Calculated properties

Task: estimate the r2SCAN+rVV10 result for monoclinic Rb2ScPaS4 (space group P2/m, monoclinic).
Answer: magnitude of the spin contribution to the scandium magnetic moment in the presence of SOC 0.20 μ_B and magnitude of the spin contribution to the protactinium magnetic moment in the presence of SOC 0.96 μ_B

Task: estimate the r2SCAN result for Cs2PuTa3O12 (space group R-3m).
Answer: magnitude of the spin contribution to the plutonium magnetic moment in the presence of SOC 1.08 μ_B

Task: estimate the r2SCAN+U result for triclinic SrAg2NpBr8 (space group P-1, triclinic).
Answer: magnitude of the spin contribution to the neptunium magnetic moment in the presence of SOC 2.85 μ_B

Task: estimate the r2SCAN result for tetragonal Zr2Ti2BiSb (space group I4mm, tetragonal).
Answer: magnitude of the spin contribution to the titanium magnetic moment in the presence of SOC 0.57 μ_B

Q: What does r2SCAN give for tetragonal Ta2NiPt9 (space group P4/mmm, tetragonal)?
A: The magnitude of the spin contribution to the nickel magnetic moment in the presence of SOC is 1.10 μ_B.

Q: What does r2SCAN give for monoclinic V2Pd4Pt3 (space group C2/m, monoclinic)?
A: The magnitude of the spin contribution to the vanadium magnetic moment in the presence of SOC is 1.27 μ_B.

Q: What does r2SCAN give for tetragonal HfRh2Au (space group P4/mmm, tetragonal)?
A: The magnitude of the spin contribution to the rhodium magnetic moment in the presence of SOC is 0.21 μ_B and the total spin magnetic moment with spin-orbit coupling is 0.39 μB per formula unit.

Task: estimate the r2SCAN+rVV10 result for CsBePuS3 (space group P21/m).
Answer: magnitude of the spin contribution to the plutonium magnetic moment in the presence of SOC 4.53 μ_B and total spin magnetic moment with spin-orbit coupling 4.85 μB per formula unit

Q: What does r2SCAN+rVV10 give for EuAt2 (space group P-3m1)?
A: The magnitude of the spin contribution to the europium magnetic moment in the presence of SOC is 6.93 μ_B.

Q: What does r2SCAN give for KCoHfSe3 (space group P21/m)?
A: The magnitude of the spin contribution to the cobalt magnetic moment in the presence of SOC is 1.79 μ_B.

Task: estimate the r2SCAN result for monoclinic Y2AgSn (space group P21/m, monoclinic).
Answer: magnitude of the spin contribution to the yttrium magnetic moment in the presence of SOC 0.16 μ_B and total spin magnetic moment with spin-orbit coupling 0.85 μB per formula unit

Task: estimate the r2SCAN result for trigonal MnAm6Si2S14 (space group P3, trigonal).
Answer: magnitude of the spin contribution to the manganese magnetic moment in the presence of SOC 3.80 μ_B, magnitude of the spin contribution to the americium magnetic moment in the presence of SOC 5.77 μ_B and total spin magnetic moment with spin-orbit coupling 40.05 μB per formula unit

Q: What does r2SCAN+U give for MnTaO4 (space group P-1)?
A: The magnitude of the spin contribution to the manganese magnetic moment in the presence of SOC is 3.33 μ_B.

Task: estimate the r2SCAN result for cubic MnCuAuGa (space group F-43m, cubic).
Answer: magnitude of the spin contribution to the manganese magnetic moment in the presence of SOC 4.00 μ_B and total spin magnetic moment with spin-orbit coupling 4.06 μB per formula unit

Q: What does r2SCAN+U+rVV10 give for rhombohedral RbCo2SnCl8 (space group R-3, rhombohedral)?
A: The magnitude of the spin contribution to the cobalt magnetic moment in the presence of SOC is 2.52 μ_B, the magnitude of the spin contribution to the tin magnetic moment in the presence of SOC is 0.23 μ_B and the total spin magnetic moment with spin-orbit coupling is 5.00 μB per formula unit.

Task: estimate the r2SCAN result for BaLaBiCuO5 (space group P4mm).
Answer: magnitude of the spin contribution to the copper magnetic moment in the presence of SOC 0.48 μ_B

Q: What does r2SCAN+rVV10 give for rhombohedral CeInTe2 (space group R-3m, rhombohedral)?
A: The magnitude of the spin contribution to the cerium magnetic moment in the presence of SOC is 1.05 μ_B.

Task: estimate the r2SCAN result for tetragonal LaCeAg2O2Te2 (space group P4mm, tetragonal).
Answer: magnitude of the spin contribution to the cerium magnetic moment in the presence of SOC 0.89 μ_B

Task: estimate the r2SCAN+rVV10 result for Rb3Tl3PuBr8 (space group R-3m).
Answer: magnitude of the spin contribution to the plutonium magnetic moment in the presence of SOC 5.27 μ_B and total spin magnetic moment with spin-orbit coupling 5.71 μB per formula unit

Task: estimate the r2SCAN result for rhombohedral Rb2CrTe3O12 (space group R-3m, rhombohedral).
Answer: magnitude of the spin contribution to the chromium magnetic moment in the presence of SOC 1.64 μ_B

Task: estimate the r2SCAN+U+rVV10 result for monoclinic Fr6Co2O5 (space group Cm, monoclinic).
Answer: magnitude of the spin contribution to the cobalt magnetic moment in the presence of SOC 2.34 μ_B

Q: What does r2SCAN+U give for EuCrAmSnO6 (space group F-43m)?
A: The magnitude of the spin contribution to the europium magnetic moment in the presence of SOC is 6.56 μ_B, the magnitude of the spin contribution to the chromium magnetic moment in the presence of SOC is 2.36 μ_B, the magnitude of the spin contribution to the americium magnetic moment in the presence of SOC is 5.91 μ_B and the total spin magnetic moment with spin-orbit coupling is 9.82 μB per formula unit.

Q: What does r2SCAN give for orthorhombic BiNpPuO2 (space group Cmcm, orthorhombic)?
A: The magnitude of the spin contribution to the neptunium magnetic moment in the presence of SOC is 3.05 μ_B, the magnitude of the spin contribution to the plutonium magnetic moment in the presence of SOC is 4.11 μ_B and the total spin magnetic moment with spin-orbit coupling is 8.28 μB per formula unit.

Task: estimate the r2SCAN+U+rVV10 result for triclinic RbBiMn2Cl8 (space group P-1, triclinic).
Answer: magnitude of the spin contribution to the manganese magnetic moment in the presence of SOC 4.40 μ_B

Q: What does r2SCAN+rVV10 give for monoclinic AmO2(IO3)2 (space group P21/c, monoclinic)?
A: The magnitude of the spin contribution to the americium magnetic moment in the presence of SOC is 2.45 μ_B.

Q: What does r2SCAN+U+rVV10 give for trigonal K3HgMn2Cl9 (space group P-3m1, trigonal)?
A: The magnitude of the spin contribution to the manganese magnetic moment in the presence of SOC is 4.42 μ_B.

Q: What does r2SCAN give for monoclinic ScTa2(P2O7)3 (space group P21/c, monoclinic)?
A: The magnitude of the spin contribution to the tantalum magnetic moment in the presence of SOC is 0.19 μ_B and the total spin magnetic moment with spin-orbit coupling is 0.92 μB per formula unit.

Q: What does r2SCAN+U give for NiP2TeO8 (space group P21/m)?
A: The magnitude of the spin contribution to the nickel magnetic moment in the presence of SOC is 1.71 μ_B.

Q: What does r2SCAN give for monoclinic LiTl2IrO6 (space group C2/m, monoclinic)?
A: The magnitude of the spin contribution to the iridium magnetic moment in the presence of SOC is 0.68 μ_B and the total spin magnetic moment with spin-orbit coupling is 1.62 μB per formula unit.

Task: estimate the r2SCAN result for monoclinic Ni5Ir (space group C2/m, monoclinic).
Answer: magnitude of the spin contribution to the nickel magnetic moment in the presence of SOC 0.86 μ_B, magnitude of the spin contribution to the iridium magnetic moment in the presence of SOC 0.79 μ_B and total spin magnetic moment with spin-orbit coupling 4.77 μB per formula unit

Q: What does r2SCAN give for rhombohedral Sc4NiRh2Pt (space group R-3m, rhombohedral)?
A: The magnitude of the spin contribution to the nickel magnetic moment in the presence of SOC is 0.46 μ_B.

Task: estimate the r2SCAN+U result for orthorhombic RbSnMoF6 (space group Imma, orthorhombic).
Answer: magnitude of the spin contribution to the molybdenum magnetic moment in the presence of SOC 1.72 μ_B